| formula | space group | case | theory | remark | result |
|---|---|---|---|---|---|
| Gd3GaO6 | No. 8 | - | r²SCAN | - | max. Γ phonon freq. (computed cell) 705.6 cm-1; largest atomic spin magnetic moment 6.903 μ_B |
| Ga2Te3 | No. 9 | - | HSE06 | - | max. Γ phonon freq. (computed cell) 236.2 cm-1 |
| AlB2-type MnB2 | No. 191 | +2.25% [0001]/[11-20] shear strain | SevenNet-l3i5 (machine-learned potential) | - | max. Γ phonon freq. (computed cell) 897.3 cm-1; elastic strain energy 0.540 meV atom⁻¹; tangential stress 1.028 GPa |
| Na2AuCoO4 | No. 8 | +0.75% isotropic strain within the (100) plane | CHGNet 0.3.0+D3(BJ) (machine-learned potential) | doubtful: it relaxed to a cell whose proportions differ from the given one's by over 8% | max. Γ phonon freq. (computed cell) 541.8 cm-1; elastic strain energy 0.381 meV atom⁻¹; mean in-plane stress σ∥ (positive = tensile) 0.584 GPa |
| RuAl3 | No. 136 | - | r²SCAN | - | max. Γ phonon freq. (computed cell) 440.3 cm-1 |
| Au4Pb4Bi3Sb | P-43m | - | HSE06 | - | max. Γ phonon freq. (computed cell) 109.5 cm-1; ΔH_mix relative to AuPbSb (F-43m) and AuPbBi (F-43m) -0.472 meV atom⁻¹ |
| AlGaP2O8 | C2 | - | GAM | - | max. Γ phonon freq. (computed cell) 1189 cm-1; ΔH_mix relative to GaPO4 (C2221) and AlPO4 (C2221) -0.181 meV atom⁻¹ |
| BeSe | P42/mnm | - | HSE06 | - | max. Γ phonon freq. (computed cell) 576.2 cm-1 |
| ordered In0.25Al0.75As | No. 121 | - | LDA | - | max. Γ phonon freq. (computed cell) 375.2 cm-1 |
| orthorhombic MgGeN2 | No. 33 | - | PBEsol | - | max. Γ phonon freq. (computed cell) 772.3 cm-1 |
| AlSbO4 | No. 65 | - | SOGGA11 | - | max. Γ phonon freq. (computed cell) 780.7 cm-1 |
| In2GaAlAs3P | Cm | - | r²SCAN | - | max. Γ phonon freq. (computed cell) 352.3 cm-1; ΔH_mix relative to In2GaAlAs4 (Cm) and In2GaAlP4 (Cm) 4.736 meV atom⁻¹ |
| ordered Zn0.5Hg0.5S0.25Se0.5Te0.25 | No. 25 | - | r²SCAN | - | max. Γ phonon freq. (computed cell) 248.4 cm-1; ΔH_mix relative to Hg4SSe2Te (Pmm2) and Zn4SSe2Te (Pmm2) 19.80 meV atom⁻¹ |
| ordered Cs0.5K1.5AgSb | No. 6 | - | r²SCAN | - | max. Γ phonon freq. (computed cell) 190.1 cm-1; ΔH_mix relative to K2AgSb (Cmcm) and Cs2AgSb (Cmcm) 13.38 meV atom⁻¹ |
| Cd2Zn4Se4STe | P1 | - | PBEsol | - | max. Γ phonon freq. (computed cell) 304.0 cm-1 |
| Ca4TaSbN6 | No. 5 | - | HSE06 | - | max. Γ phonon freq. (computed cell) 785.4 cm-1; ΔH_mix relative to Ca2TaN3 (C2/c) and Ca2SbN3 (C2/c) 31.57 meV atom⁻¹ |
| Ga3SbN2 | No. 36 | - | r²SCAN | - | max. Γ phonon freq. (computed cell) 580.9 cm-1; ΔH_mix relative to GaN (P63mc) and GaSb (P63mc) 327.1 meV atom⁻¹ |
| ordered RbTa0.5Nb0.5S3 | No. 44 | - | MACE-MPA-0+D3(BJ) (machine-learned potential) | doubtful: it relaxed to a cell whose proportions differ from the given one's by over 8% | max. Γ phonon freq. (computed cell) 467.1 cm-1; ΔH_mix relative to RbNbS3 (Amm2) and RbTaS3 (Amm2) 5.329 meV atom⁻¹ |
| BeAl2Te3Se | No. 1 | - | r²SCAN | - | max. Γ phonon freq. (computed cell) 456.7 cm-1; ΔH_mix relative to BeAl2Te4 (I-4) and BeAl2Se4 (I-4) 15.82 meV atom⁻¹ |
| Li3H3ICl2Br3 | Cm | - | r²SCAN | - | max. Γ phonon freq. (computed cell) 2614 cm-1; ΔH_mix relative to LiHClBr (Cm) and LiHIBr (Cm) 4.189 meV atom⁻¹ |
| hexagonal V2N | - | - | PET-OMat-S (machine-learned potential) | - | max. Γ phonon freq. (computed cell) 679.6 cm-1 |
| K3BAs2 | No. 15 | - | r²SCAN | - | max. Γ phonon freq. (computed cell) 995.2 cm-1 |
| NbV3O10 | P1 | - | HSE03 | - | max. Γ phonon freq. (computed cell) 1124 cm-1; ΔH_mix relative to V2O5 (Cc) and Nb2O5 (Cc) 18.36 meV atom⁻¹ |
| TiAl3 | No. 2 | - | PET-OMat-S (machine-learned potential) | - | max. Γ phonon freq. (computed cell) 354.9 cm-1 |